PET-OMat-S (machine-learned potential) gives SrLiIn4Pd2 [Immm] a formation energy of -0.53 eV atom⁻¹. DFT (PBEsol) predicts that CaZnBr2 [#166] has a formation energy of -1.29 eV atom⁻¹. DFT-LDA gives hexagonal Pd2Ge [P-62m] a formation energy of -0.58 eV atom⁻¹. vdW-DF3-opt2 gives Nb2S5 [#15] (remark: doubtful: it includes the strain energy of another functional's geometry) a formation energy of -0.86 eV atom⁻¹. r2SCAN+D3(BJ)+SOC gives ZrSnS2Te2 [#156] a formation energy of -0.87 eV atom⁻¹. PET-OMat-S (machine-learned potential) predicts that Sr4SeTe2S [#65] has a formation energy of -1.86 eV atom⁻¹. DFT-LDA predicts that Hf2Mo2C3N [#47] (remark: doubtful: it includes the strain energy of another functional's geometry) has a formation energy of -0.68 eV atom⁻¹. WC predicts that La2Co2O3S2 [#139] (remark: not the ground state; doubtful: it includes the strain energy of another functional's geometry) has a formation energy of -2.03 eV atom⁻¹. MS2 gives Sc2Co2MnFeGe4 [C222] (remark: not the ground state; doubtful: it includes the strain energy of another functional's geometry) a formation energy of -0.47 eV atom⁻¹. PET-MAD-S 1.6 (machine-learned potential) predicts that Sc2YAl3N6 [P3m1] has a formation energy of -1.67 eV atom⁻¹. rVV10 gives WTiS2Se2 [P-6m2] a formation energy of -0.87 eV atom⁻¹. r2SCAN meta-GGA predicts that HfSe [#187] has a formation energy of -1.33 eV atom⁻¹.